Calculated properties

| Crystal | Space group | Theory | Energy of formation [eV per atom] |
|---|---|---|---|
| TiGe | Pnma | r²SCAN | -0.63 |